La3Pt4Ge2Si2 (Immm) by r²SCAN -> elastic constant (C11) 152 GPa, elastic constant (C12) 71.9 GPa, elastic constant (C13) 93.4 GPa, elastic constant (C22) 191 GPa, elastic constant (C23) 115 GPa, elastic constant (C33) 191 GPa
orthorhombic (O₂)ZrF₅ (Cmmm, orthorhombic) by HSE06 -> calculated least direct gap 1.21 eV
rhombohedral Rh₃SnB (R3̄m, rhombohedral) by r²SCAN -> plasma frequency 2.89 eV, rms Fermi velocity 2.71 ×10⁵ m/s, resistivity times mean free path 17.8 ×10⁻¹⁶ Ω m², lowest plasma frequency 2.63 eV, highest plasma frequency 3.35 eV, resistivity times mean free path along best axis 14.4 ×10⁻¹⁶ Ω m²
orthorhombic Cs₂AgCuBr₄ (Fddd, orthorhombic) by r2SCAN+rVV10 shifted to the HSE06 gap -> onset of direct absorption at 1 per μm 3.68 eV, calculated onset above band gap 0.16 eV, onset of direct absorption at 10 per μm 5.35 eV, direct absorption at 589 nm 0.00 per μm, efficiency of an ideal solar cell 0.5 μm thick by direct absorption 0.7 %
monoclinic Hf₅Ti₂In₅ (C2/m, monoclinic) by r²SCAN -> electrons outside the atoms per formula unit 0.28
triclinic Cs₃NbF₆ (P1̄, triclinic) by r2SCAN shifted to the HSE06 gap -> refractive index at long wavelengths 1.53, electronic permittivity 2.34, refractive index at 589 nm 1.54, birefringence at long wavelengths 0.020, birefringence at 589 nm 0.023, onset of direct absorption at 1 per μm 4.25 eV
cubic Ba₂FeSnO₆ (Fm3̄m, cubic) by r²SCAN -> mean spins with what they induce (Fe) 3.98 μB
monoclinic C₁₂H₁₄N₂O (P2₁, monoclinic) by r2SCAN+rVV10 -> gap slope with pressure -63.8 meV/GPa, calculated gap slope with log volume 0.77 eV, calculated least direct gap slope with log volume -0.06 eV, hydrostatic bulk modulus 12.1 GPa
Mn7Co (Im-3m) by r²SCAN -> interband ε2 (0.5 eV) 43, interband ε2 (0.75 eV) 40, interband ε2 (1 eV) 16, interband ε2 (1.25 eV) 14, interband ε2 (1.5 eV) 13, interband ε2 (2 eV) 15
triclinic ordered Ga₁.₇₅Al₀.₂₅O₃ (P1̄, triclinic) by GW (G0W0 from r2SCAN) -> calculated band gap 5.17 eV
tetragonal NaCr₂AmO₈ (I4̄m2, tetragonal) by r²SCAN -> shear modulus 29.4 GPa, Young's modulus 78.0 GPa, Poisson ratio 0.33, density 5.01 g/cm³, hydrostatic bulk modulus 73.2 GPa, universal anisotropy index 4.2
orthorhombic LiUNpSe₄ (Imma, orthorhombic) by r2SCAN+rVV10 -> nearest neighbours (Li–Se) 2.64 Å, nearest neighbours (U–Se) 2.83 Å, nearest neighbours (Np–Se) 2.91 Å
CaHgF5 (C2/c) by HSE06 -> sizes of the largest moments within atomic spheres (Hg) 0.37 μB, sizes of the largest moments within atomic spheres (F) 0.17 μB
orthorhombic AcI₂Cl (Cmcm, orthorhombic) by r2SCAN+rVV10 -> volume 38.9 Å³/atom
SrLaPtAu (Amm2) by r²SCAN -> nearest neighbours (Pt–Au) 3.00 Å, nearest neighbours (La–Pt) 3.09 Å, nearest neighbours (Sr–Au) 3.13 Å
PtAgBi6 (R-3) by r2SCAN+rVV10 -> permittivity at 633 nm (ε1) -19, permittivity at 633 nm (ε2) 22
triclinic Au₇Al₂Sn₂ (P1̄, triclinic) by r²SCAN -> volume 19.5 Å³/atom
monoclinic ordered AuGaSe₁.₅S₀.₅ (C2, monoclinic) by r²SCAN -> hole mass (at 18° from [10−1]) 1.0 m_e, hole mass (at 22° from the normal to the bc plane) 1.4 m_e, hole mass (along b) 3.3 m_e
hexagonal Zr₆MnSe₂ (P6̄2m, hexagonal) by r²SCAN -> site moments (Mn) 2.47 μB
Ba2Cd(HPO4)2(H2PO4)2 (P21/c) by r2SCAN shifted to the HSE06 gap -> onset of direct absorption at 1 per μm 7.28 eV, calculated onset above band gap 0.69 eV, onset of direct absorption at 10 per μm 7.92 eV, direct absorption at 589 nm 0.00 per μm, efficiency of an ideal solar cell 0.5 μm thick by direct absorption 0.0 %
Nb6CoSn2 (P-62m) by r²SCAN -> mean Bader charge (Nb) 0.62 e, mean Bader charge (Co) -1.49 e, mean Bader charge (Sn) -1.11 e
tetragonal YZr₂Ni (P4mm, tetragonal) by r²SCAN -> absorption of a small sphere in water (400 to 700 nm) 17 μm²/μm³, absorption of a small sphere in water (700 to 1350 nm) 3.9 μm²/μm³
cubic TiCo₄Al (F4̄3m, cubic) by r²SCAN -> mean Bader basin volume (Ti) 10.0 Å³, mean Bader basin volume (Co) 13.5 Å³, mean Bader basin volume (Al) 9.3 Å³
orthorhombic SrAuIn₄ (Cmcm, orthorhombic) by r²SCAN -> nearest neighbours (Au–In) 2.79 Å, nearest neighbours (In–In) 3.06 Å, nearest neighbours (Sr–In) 3.27 Å
monoclinic AgZn₃Ga₁₂ (C2/m, monoclinic) by r²SCAN -> mean Bader charge (Ag) -0.26 e, mean Bader charge (Zn) 0.04 e, mean Bader charge (Ga) 0.01 e
MgPd2Si (Cmcm) by r²SCAN -> reflectance (450 nm) 52 %, reflectance (550 nm) 57 %, reflectance (633 nm) 61 %, reflectance (650 nm) 61 %
ScMnSi (P-62m) by r²SCAN -> log moment slope with log volume 0.89, hydrostatic bulk modulus 96.7 GPa
Ti12ZnGa3 (P4/mmm) by r²SCAN -> resistivity times mean free path along worst axis 18.0 ×10⁻¹⁶ Ω m²
HfGeVO6 (P42nm) by r2SCAN+U shifted to the HSE06 gap -> onset of direct absorption at 1 per μm 3.30 eV, calculated onset above band gap 0.12 eV, onset of direct absorption at 10 per μm 4.19 eV, direct absorption at 589 nm 0.00 per μm, efficiency of an ideal solar cell 0.5 μm thick by direct absorption 1.8 %
Sr3WN4 (Pbca) by r²SCAN -> volume 18.6 Å³/atom
orthorhombic FrHgCmSe₃ (Cmcm, orthorhombic) by r2SCAN+rVV10 -> mean Bader basin volume (Fr) 42.0 Å³, mean Bader basin volume (Hg) 24.2 Å³, mean Bader basin volume (Cm) 20.4 Å³, mean Bader basin volume (Se) 35.9 Å³
tetragonal Zr₂Zn₂In (P4/mbm, tetragonal) by r²SCAN -> interband ε2 (3 eV) 15, interband ε2 (5 eV) 9.3